DFT results

With ωB97M-V//ωB97X-D3(BJ), we obtain for the gas-phase dissociation NbCl5(thf)⁺ → NbCl4(thf)⁺ + Cl (thf: tetrahydrofuran) (remark: not checked against measurements) a dissociation energy at 0 K of 0.60 eV.
With ωB97M-V//ωB97X-D3(BJ), we obtain for the gas-phase dissociation NbCl4(SMe)⁺ → NbCl4 + SMe⁺ (rearranged) (remark: not checked against measurements) a dissociation energy at 0 K of 0.96 eV.
With ωB97M-V//ωB97X-D3(BJ), we obtain for the gas-phase dissociation GeH2(NMe2)⁺ → GeH2 + NMe2⁺ (rearranged) (remark: not checked against measurements) a dissociation energy at 0 K of 1.31 eV.
Calculations on the gas-phase dissociation Co(CO)(NO)(PMe3)⁻ → Co(CO)(PMe3) + NO⁻ with ωB97M-V//ωB97X-D3(BJ) (remark: not checked against measurements; spin-contaminated) yield a dissociation energy at 0 K of 2.34 eV.
With ωB97M-V//ωB97X-D3(BJ), we obtain for the gas-phase dissociation TaCl4(Me-amd)⁺ → TaCl3(Me-amd)⁺ + Cl (Me-amd: N,N'-dimethylacetamidinato) (remark: not checked against measurements) a dissociation energy at 0 K of 1.59 eV.
With ωB97M-V//ωB97X-D3(BJ), we obtain for the gas-phase dissociation V(NtBu)H3⁺ (rearranged) → V(NtBu)H2 + H⁺ (remark: not checked against measurements; unsure, as CCSD(T) disagrees; spin-contaminated; lacks the spin-orbit correction) a dissociation energy at 0 K of 9.49 eV.
Calculations on the gas-phase dissociation InMe3(C2H4)⁻ → InMe2(C2H4)⁻ (as loosely held pieces) + CH3 with ωB97M-V//ωB97X-D3(BJ) (remark: not checked against measurements) yield a dissociation energy at 0 K of 2.02 eV.
With ωB97M-V//ωB97X-D3(BJ), we obtain for loss of C2H4 from gas-phase Cr(C2H4)(CO)5⁺ to form Cr(CO)5⁺ (remark: not checked against measurements; far from the other functionals; the double hybrid and the other functionals disagree; a ground state's spin is unsure) a dissociation energy at 0 K of 1.36 eV.
With ωB97M-V//ωB97X-D3(BJ), we obtain for the gas-phase dissociation of the weakly bound complex SeH(NiPr2)⁻ into Se(NiPr2) and H⁻ (remark: not checked against measurements) a dissociation energy at 0 K of 2.46 eV.
With ωB97M-V//ωB97X-D3(BJ), we obtain for the gas-phase dissociation NbCl5(NCMe)⁻ (in loosely held pieces) → NbCl5⁻ + MeCN (NCMe: acetonitrile) (remark: not checked against measurements; the ion may have a lower form) a dissociation energy at 0 K of 0.43 eV.
With ωB97M-V//ωB97X-D3(BJ), we obtain for the gas-phase dissociation SiF3(iPr-amd)⁻ → SiF2(iPr-amd) + F⁻ (iPr-amd: N,N'-diisopropylacetamidinato) (remark: not checked against measurements; the ion is at best metastable; a dipole-bound anion wouldn't show in this basis) a dissociation energy at 0 K of 3.57 eV.
With ωB97M-V//ωB97X-D3(BJ), we obtain for the gas-phase dissociation Cr(CO)4(NCMe)⁻ (rearranged) → Cr(CO)4⁻ + MeCN (NCMe: acetonitrile) (remark: not checked against measurements; the ion may have a lower form) a dissociation energy at 0 K of 0.90 eV.